Al2B3N5 (R3m) by r2SCAN meta-GGA -> lowest optical phonon at the zone centre (negative if imaginary) 151.2 cm⁻¹, mean lattice thermal conductivity at 300 K 71.77 W/(m K), lattice thermal conductivity across the c axis at 300 K 86.65 W/(m K), mean lattice thermal conductivity at 300 K with a single isotope of each element 74.37 W/(m K)
Si4C3Ge (I-42m) by vdW-DF-cx (remark: doubtful: the gap is so narrow that the bands may be crossed or inverted) -> theoretical band gap 0.1 eV
Ga3InSbAs3 (Amm2) by r2SCAN meta-GGA (remark: doubtful: the gap is so narrow that the bands may be inverted) -> hole mass (harmonic mean over directions) 0.063 m_e
SiC (silicon carbide) (P42/mnm) by B1WC -> theoretical band gap 3.0 eV [lab value: SiC (6H, P63mc): band gap = 2.9 eV (300 K, indirect)]